First-principles data

Compound & Space group & System & Functional & Remark & Result \\
\hline
Zn diffusion in fcc Ir (bulk) & - & - & RPBE & the same calculation in r2SCAN missed its lab check & migration energy of the substitutional zinc–iridium vacancy complex 2.33 eV \\
N on O's site in amorphous In-Ga oxide (In:Ga = 1:5) & - & charge 0, with N bonded to Ga at 1.91 Å, Ga at 1.94 Å, In at 2.12 Å & DFT-r2SCAN & a learned potential made the glass & Bader partial charge on that nitrogen -1.13 e \\
fifth transition state in the aqueous cleavage of the Si-N bond of SiF3-N(SiH3)2 (a cluster model of silicon nitride) by acetic acid & - & 3 further explicit waters, etchant at 1 mol/L, associative path; at this point: Si-N breaks and H transfer & B3LYP-D4/C-PCM & - & Si–N distance to the leaving group 3.121 angstrom; unsigned wavenumber of the imaginary mode 63 cm⁻¹ \\
As vacancy in the interfacial region between Al2O3 and the Ga-terminated GaAs(001) substrate & - & 1.7 Å deep in GaAs, measured from interface 1 (upper cation-terminated (001) face of GaAs against Al2O3), 4 Ga neighbours & TASK & one site in one model; the defect moves or rebonds away from this site; includes a wider rearrangement of the stack; not converged with the cell's size; the same calculation in HSE06 missed its lab check & effective correlation energy U for defect charge q = -1 0.29 eV; effective correlation energy U for defect charge q = -2 -0.39 eV \\
diamond cubic Si & Fd-3m & Zn on a lattice site paired with Li in an interstitial position, 0 charge state, symmetry close to C3v & DFT-r2SCAN & - & Li–Zn bond length at the defect (64-site supercell, single k-point) 2.372 angstrom; total spin magnetic moment 1 Bohr magnetons \\
W2C & P-31m & Ta migration by the vacancy mechanism, on W's site, paired with a vacancy of W & PBEsol on r2SCAN geometries & not checked against measurements & binding energy of the solute–vacancy pair (positive values mean binding) 0.04 eV \\
hydrolytic splitting of the Ge–Ge bond of the Ge model cluster GeH(GeH3)2-GeH3 in water with the help of H3PO4 & - & with 3 extra water molecules treated explicitly, 1 mol L⁻¹ etchant, direct pathway involving no adduct & r2SCAN-D4/SMD//B3LYP-D4 & this method missed its lab check; the change with temperature is unreliable; rough, as its top isn't a saddle; ωB97M-V's barriers for Ge and SiGe are far above those from measured etch rates & log10(k_Eyring/s⁻¹) per bond at 80 °C with 1 mol/L etchant -16.1; log10(k_Eyring/s⁻¹) per bond at 160 °C with 1 mol/L etchant -12.4 \\
anatase-phase TiO2 in which 1 B and 1 Ta replace Ti atoms in a cell of 16 formula units & - & relaxed to zero stress, lowest-energy configuration sampled, SG P1 & r2SCAN+rVV10 & not checked against measurements & O-projected weight of the valence band edge 0.97; Ti weight at the conduction band minimum (CBM) 0.95 \\
Ge & Fd-3m & Pt_Ge at the 30° Shockley partial, Burgers vector 1/6⟨112⟩, line along ⟨110⟩, glide plane (111), core structure: glide set, with its core atoms paired along the line, one defect per 16.1 Å of line & HSE06 on r2SCAN geometries & not checked against measurements; an electronic state is unsure & charge transition level ε(-1/-2) in the bulk, relative to the VBM 0.67 eV \\
MgZn3Se4 & P-43m & interstitial B, an ordered alloy & DFT-r2SCAN & - & nearest-neighbor B-Se distance (charge state +3) 1.98 angstrom; nearest-neighbor B-Zn distance (charge state +1) 1.96 angstrom; nearest-neighbor B-Se distance (charge state 0) 1.88 angstrom; nearest-neighbor B-Se distance (charge state -1) 1.94 angstrom \\
4H-SiC & P63mc & Mg on Si's site next to N on C's site, 4H polytype, charge +1, spin 1, on the hexagonal site of C and the quasi-cubic site of Si, about Cs symmetry, nucleus: Si with 4 C at 1.87 to 1.90 Å, 1.87 Å from the atom with the most spin, mean of 2 alike & DFT-HSE06 & the isotropic part lacks core polarization & ²⁹Si Fermi contact term 11.7 MHz; anisotropic HF interaction constant b for ²⁹Si (defined by A∥ = a + 2b) -0.75 MHz \\
Nb cluster (n = 4) deposited on α-cristobalite SiO2(101) with 4.9 Q³ (single) silanols per nm² & - & most stable configuration found, no reaction with the surface & r2SCAN+rVV10 & this method missed its lab check; may include a change of the surface itself; rests on an intact structure that is metastable against reacting with the surface; a lower structure may have been missed; the program warned about an electronic state & Eb = [n E_adatom/slab − E_cluster/slab − (n − 1) E_slab]/n 2.54 eV; detachment energy of one atom to an isolated adatom 3.62 eV; formation energy per atom relative to the bulk metal 3.18 eV; per-atom atomisation energy of the adsorbed cluster into gas-phase atoms, leaving the clean slab 3.58 eV; energy to split into supported clusters of 2 and 2 atoms 3.66 eV \\
HF-assisted H2O2 oxidation of the Si-Si bond of the Si model cluster Si(SiH3)3-SiH3 in aqueous solution & - & 3 additional explicit water molecules, 1 M preassociated etchant, stepwise oxidation & ωB97M-V/SMD//B3LYP-D4 & this method missed its lab check; the change with temperature is unreliable & ΔG‡ at 80 °C (maximum rise in G from the reactants or any prior minimum) 126.1 kJ mol⁻¹; log₁₀(k_TST/s⁻¹) per bond (80 °C, [preassociated etchant] = 1 M) -5.8 \\
amorphous oxide of In and Zn in the atomic ratio 1:3 & - & O atom (bonded to 2 In and 2 Zn; 3.19 Å from the defect) at an O vacancy with one H 3.5 Å away (charge -1; as H on metal; the missing O was bonded to 1 In and 3 Zn; the metals nearest to the vacant site are Zn at 1.5 Å, Zn at 2.0 Å, Zn at 2.1 Å, In at 2.1 Å and In at 3.5 Å) & LAK on r2SCAN geometries & such values missed their lab check; a learned potential made the glass; it may ionize in a larger cell; metals trap two of the electrons, and in HSE06 such forms are almost never as stable as charge +1 & nuclear quadrupole coupling constant C_Q of ¹⁷O 2.77 MHz \\
hydroxylated (0001) surface of wurtzite ZnO with 5.6 bridging OH groups per nm² & - & Si atom (in SiH2; bonded to 2 H, and to 2 O of the surface) of reacted SiH2I2 (split into SiH2 (on O) and 2 × I (on Zn)), areal coverage of 0.92 per square nanometer & r2SCAN ΔSCF on r2SCAN+rVV10 geometries & its lab check passed, but had no case like this; the slab has an unscreened polarization field; the slab's own field lowers the top's lines by roughly 0.2 eV against the substrate's; other products may be lower & binding energy Eb of the silicon 2p3/2 level with respect to the vacuum level of the surface without adsorbates (calibrated to one measured line) 104.69 eV \\
a-InGaZnO (In:Ga:Zn = 3:2:1) & - & Ga atom (bonded to 4 O at 1.82 to 1.87 Å), quenched, defect-free, sample ID 5 & DFT-r2SCAN & such values missed their lab check; a learned potential made the glass & ⁷¹Ga QCC (C_Q) 12.3 MHz; η (EFG) 0.86 \\
Co(acac)2 adsorbed on Si-terminated CoSi2(111) precovered with 5.4 Cl per nm² & - & 1.49 nm² cell, acac: acetylacetonate & rev-vdW-DF2 & - & d(Co_ads–Si_surf), shortest 2.31 angstrom; shortest adsorbate-surface Co-Co bond length 2.61 angstrom; d(O_ads–Si_surf), shortest 1.72 angstrom; length of the longest C-C bond within the adsorbed species 1.51 angstrom; d_max(Co-O) within the adsorbate 2.11 angstrom; d_max(C-O) within the adsorbate 1.33 angstrom \\
ZB GaAs & - & Ca-on-Ga substitution, charge state -1 & PBEsol (partly with r2SCAN force constants) + T-matrix & not checked against measurements; the defect's scattering is probably a little low; a charged defect's resonance can depend on the cell's size; from a small supercell, whose images affect the defect strongly & lowest-lying phonon scattering resonance frequency, phase-shift derived, sharp or broad 1.1 THz \\
perovskite CaTiO3 with 1 In for Ti and 1 Ta for Ti in 8 formula units & - & lowest arrangement found, stress-free, space group P1 & r2SCAN+rVV10 & not checked against measurements & average In bond length 2.110 angstrom; shortest In–ligand distance 2.104 angstrom; ECoN(In) 6; Δr_max(In) from the ideal site 0.01 angstrom; Δr_max(O) from the ideal site 0.62 angstrom \\
amorphous HfO2 layer between (001)-oriented Ti3AlC electrodes & - & Ti atom (bonded to 1 O at 2.08 Å, 1 C at 2.10 Å and 4 Al at 2.73 to 3.08 Å; bonded to the added O; 1.8 Å into the electrode from the electrode's outer plane) at O on C's site (2.0 Å into the electrode from the electrode's outer plane) in a stack & r2SCAN ΔSCF & atoms' shifts narrowly missed their lab check; one small model of the interface; the stack's own moments are left out & Ti 2p3/2 BE (vs. EF, calibrated to one measured line) 454.34 eV; ΔEB(Ti 2p) relative to the electrode-interior average without the defect 0.11 eV \\
interstitial Si near the interface of HfO2/SiO2 on Si(001) & - & 2.6 Å into the amorphous SiO2 from interface 1, the upper (001) face of Si against SiO2, bonded to 2 O at charge +2, bonded to 1 O + 2 Si at charge -2 & DFT-HSE06 & one site in one model; shallow levels aren't counted; includes a wider rearrangement of the stack; the defect moves or rebonds away from this site & defect charge stable across the Si bandgap 0.00 e \\
oxygen vacancy (V_O) close to the interface between amorphous Y2O3 and amorphous SiO2 & - & d = 4.3 Å from interface 1 into a-SiO2, local coordination 2 × Si & TASK & one site in one model; a metastable level in HSE06; not converged with the cell's size; the same calculation in HSE06 missed its lab check & (+2/+1) charge transition level above the a-Y2O3 VBM 2.11 eV \\
zinc blende ZnO with Na on 8.33% of the cation sites and In on 8.33% of the cation sites & - & stress-free, one quasi-random Zn40Na4In4O48 cell & DFT-PBEsol & not checked against measurements & a-axis lattice parameter 4.618 angstrom \\
MgO & Fm-3m & Pt on Mg's site, net spin 0 μB at charge +2 and 1 μB at charge +1 & DD-r2SCAN & such values missed their lab check & luminescence band width at 0 K for capture of a hole by the defect with charge +1 0.80 eV \\